## KNa2SbSe3S (space group Cm)
PET-MAD-S 1.6 (machine-learned potential) results
remark: without LO-TO splitting
maximum zone-center phonon frequency (no LO-TO splitting): 364 cm^-1

## GaAsS4 (space group I-4), external pressure of 3 GPa
r²SCAN0 results
calculated electronic band gap: 3.4 eV